DFT results

crystal & case & method & remark & result \\
\hline
the Σ13 (510)[001] symmetric tilt grain boundary in θ-CuAl2 & - & PBEsol & not checked against measurements; a lower structure may exist; sensitive to the k-points & grain boundary energy 0.491 J/m² \\
Σ3 (112)[1-10] symmetric tilt grain boundary in bcc Ta & - & r²SCAN & this method missed its lab check & grain boundary energy 0.256 J/m²; excess volume per area 0.04 Å \\
the Σ33 (441)[1-10] symmetric tilt grain boundary in CsCl-type RuAl & - & r²SCAN & not checked against measurements & grain boundary energy 1.692 J/m²; excess volume per area 0.31 Å \\
the asymmetric 43.2° grain boundary (5 -8 4)/(-10 -2 1) (Σ35) in L12 Al3Li & - & PBEsol & not checked against measurements & grain boundary energy 0.63 J/m² \\
asymmetric 52.2° grain boundary (3 -4 0)/(2 -11 10) (Σ75) in fcc Ir & - & PBEsol & not checked against measurements & grain boundary energy 1.99 J/m² \\
Σ67 (337)[1-10] symmetric tilt grain boundary in rock-salt TiN & - & PBEsol & not checked against measurements & grain boundary energy 2.803 J/m² \\
Σ5 (210)[001] symmetric tilt grain boundary in bcc Fe & - & RPBE & the same calculation in r2SCAN missed its lab check & grain boundary energy 1.577 J/m² \\
the (11-24)[1-100] symmetric tilt grain boundary in hcp Zr & - & RPBE & the same calculation in r2SCAN missed its lab check; a lower structure may exist; may depend on the cell's size; the boundary is a wide layer & grain boundary energy 0.514 J/m² \\
Σ17(334)[1$\bar{1}$0] symmetric tilt grain boundary of fcc copper & - & PBEsol & the same calculation in r2SCAN missed its lab check; a lower structure may exist; may depend on the cell's size & grain boundary energy 0.628 J/m² \\
Σ67 (337)[1-10] symmetric tilt grain boundary in fluorite CoSi2 & - & PBEsol & not checked against measurements; may include another fault beside the boundary; a lower structure may exist; may depend on the cell's size & grain boundary energy 0.952 J/m² \\
Σ19 [1$\bar{1}$0](331) symmetric tilt boundary in face-centred cubic Al & - & RPBE & the same calculation in r2SCAN missed its lab check & grain boundary energy 0.470 J/m² \\
asymmetric 40.5° grain boundary (5 -14 3)/(-5 -13 6) (Σ23) in fcc Au & - & r²SCAN & not checked against measurements; sensitive to the k-points & grain boundary energy 0.43 J/m² \\
Σ53 (950)[001] symmetric tilt grain boundary in bcc Mo & - & r²SCAN & this method missed its lab check & grain boundary energy 2.231 J/m²; excess volume per area 0.25 Å \\
(22$\bar{4}$5) twin boundary of WC-structured TaN & - & PBEsol & not checked against measurements; a lower structure may exist & grain boundary energy 3.430 J/m² \\
the Σ17 (410)[001] symmetric tilt grain boundary in diamond-cubic C & - & PBEsol & not checked against measurements & grain boundary energy 3.896 J/m² \\
the Σ19 (532)[-111] symmetric tilt grain boundary in fcc Rh & - & RPBE & the same calculation in r2SCAN missed its lab check & grain boundary energy 1.255 J/m² \\
Σ59 (553)[1-10] symmetric tilt grain boundary in rock-salt TaC & - & RPBE & not checked against measurements & grain boundary energy 2.014 J/m² \\
TiSi$_2$ (C54) (102) twin boundary & axis convention a < b < c & r²SCAN & not checked against measurements & grain boundary energy 1.057 J/m²; excess volume per area 0.13 Å \\
the Σ29 (423)[11-2] symmetric tilt grain boundary in CsCl-type IrAl & - & PBEsol & not checked against measurements & grain boundary energy 1.499 J/m² \\
asymmetric 80° GB in hcp Ru with ($\bar{8}$ 5 3 1) of one grain parallel to (1 3 $\bar{4}$ $\bar{1}$1) of the other & - & r²SCAN & not checked against measurements & grain boundary energy 1.76 J/m² \\
Σ51 (117)[1-10] symmetric tilt grain boundary in CsCl-type RhAl & - & PBEsol & not checked against measurements & grain boundary energy 1.297 J/m² \\
Σ11 (441)/(-2-25)[1-10] asymmetric tilt grain boundary in rock-salt MgO & - & PBEsol & not checked against measurements & grain boundary energy 2.515 J/m² \\
Σ29 (423)[11-2] symmetric tilt grain boundary in CsCl-type NiAl & - & r²SCAN & not checked against measurements & grain boundary energy 1.244 J/m²; excess volume per area 0.31 Å \\
the (411) twin boundary in rutile SnO2 & - & PBEsol & not checked against measurements; a lower structure may exist & grain boundary energy 1.633 J/m² \\